Formula  Space group  Case  Method  Remark  Result  lab value
AlAuSb₄O₁₂  P2/m  (010) biaxial strain, ε_∥ = +1.6%, ε_⊥ = 0  PET-MAD-S 1.6 (machine-learned potential)  -  energy relative to the unstrained cell 5.269 meV/atom; mean in-plane stress, positive in tension 4.253 GPa  -
Hf₂SrBaO₆  P4/mmm  (001) biaxial strain, ε = +0.8%  PBE  -  energy relative to the unstrained cell 1.888 meV/atom; mean in-plane stress, positive in tension 2.825 GPa  -
chalcopyrite MgSiAs2  I-42d  -  PET-OMat-S (machine-learned potential)  -  volume 24.1 Å³ per atom  -
yellow thallous iodide  -  -  r2SCAN+rVV10  -  shear modulus (Hill average) 8.19 GPa; Young's modulus (Hill average) 21.43 GPa; Poisson's ratio (Hill average) 0.307  -
CuAl2-type dimolybdenum boride  -  -  r2SCAN  -  lattice constant a 5.545 Å; lattice constant c 4.755 Å; density 9.209 g/cm³; mean distance to the nearest neighbour 2.378 Å; shortest distance from Mo to its first shell of neighbours 2.378 Å; longest distance from Mo to its first shell of neighbours 3.031 Å  a = 5.54, c = 4.74 Å (CuAl2 type (C16)), density 9.31 g/cm³ (CuAl2 type, X-ray density)
Zn₅S₂Se₂Te  I4̄m2  under uniaxial strain of +2% in the [001] direction  LDA  -  energy relative to the unstrained cell 1.451 meV/atom; uniaxial stress, positive in tension 1.107 GPa  -
Al2PAs  P3m1  -  PBE0@PBE  -  calculated smallest direct gap 3.361 eV  -
Ti₂ZrHfO₈  C222  -  PBEsol  -  volume 12.7 Å³ per atom  -
NbZrHfN₃  Imm2  (001) biaxial strain, ε = -0.8%  PBE  doubtful  longest distance from Hf to its first shell of neighbours 2.239 Å  -
AlGa₂Sb₃  I4̄m2  -  PBE  -  volume 30.3 Å³ per atom  -
AlCu₂Ni  P2/m  (001) biaxial strain, ε = +0.5%  LDA  -  density of states within about 0.2 eV of the Fermi level 0.450 states/eV per atom; mean Fermi velocity 5.349 10⁵ m/s  -
SnTiBa₂O₆  Fm3̄m  -  PBE  -  shear modulus (Hill average) 93.97 GPa; Young's modulus (Hill average) 232.8 GPa; elastic constant C11 262.2 GPa; elastic constant C12 91.49 GPa; elastic constant C44 100.2 GPa  -
Pb2SeTe  P3m1  -  revPBE  -  volume 42.5 Å³ per atom  -
HfTiTe4  P-3m1  -1% uniaxial strain along [11-20]  PBE+D3(BJ)  -  mean transverse strain 0.216 %  -
Zn₃MgO₄  P3m1  -  PBEsol  -  formation energy -1.77 eV per atom  -
delafossite copper(I) aluminate  R3̄m  -  PBE+U  doubtful: it includes the strain energy of another functional's geometry  energy relative to the P3m1 structure -402.3 meV/atom  -
hcp Zn  P63/mmc  +1% uniaxial strain along [0001]  PBEsol  -  density of states within about 0.2 eV of the Fermi level 0.184 states/eV per atom; mean Fermi velocity 14.60 10⁵ m/s; uniaxial stress, positive in tension 1.569 GPa  -
Sn₃ZrSr₄O₁₂  Pmmm  at a pressure of 2 GPa  HSE03  -  calculated band gap 3.67 eV  -
Co₃MnTi₂  Pmma  -  PBE  -  lattice constant a 4.143 Å; lattice constant b 2.971 Å; lattice constant c 12.47 Å  -
SnGe₅Si₂  R3m  at a pressure of 3 GPa  PBE  -  change in volume -4.417 %  -
Re₂SSe₃  -  atomically thin sheet  LDA  doubtful  work function 4.68 eV  -
In₃PSb₂  Imm2  under uniaxial strain of +1.5% in the [100] direction  revPBE+D3  -  energy relative to the unstrained cell 1.354 meV/atom; uniaxial stress, positive in tension 0.888 GPa  -
Cs₄H₄Se₃SO₁₆  P1  +2.25% [100]/[010] shear strain  MACE-MPA-0 (machine-learned potential)  -  energy relative to the unstrained cell 0.138 meV/atom; shear stress 0.103 GPa  -
B2AlP2As  P3m1  -1.2% uniaxial strain along [0001]  PBE0  -  calculated band gap 2.07 eV  -